Simulation summary

At the PBE0-D3(BJ) level, the gas-phase reaction ZnCl2(SMe2) → ZnCl2 + Me2S shows a Zn-S bond length to the leaving ligand in the reactant of 2.427 angstrom, a total Wiberg-Mayer bond index to the leaving ligand of 0.22, a compliance-based force constant of the bond that breaks of 60 N/m, an atoms-in-molecules (AIM) charge on the leaving ligand in the reactant of 0.17 e and a vertical bond dissociation energy, electronic energy only of 113 kJ/mol.